amorphous form of InGaZnO<sub>4</sub>, In atom (bonded to 5 O; 2.90 Å from the defect) at an O vacancy (charge 0; the missing O was bonded to 1 In, 1 Ga and 1 Zn; nearest metals In at 1.8 Å, Zn at 1.9 Å, Ga at 2.3 Å, In at 2.9 Å and In at 3.5 Å) by LAK on r²SCAN geometries (remark: such values missed their lab check, which had only other elements; a learned potential made the glass) → quadrupole coupling C_Q of ¹¹⁵In 264 MHz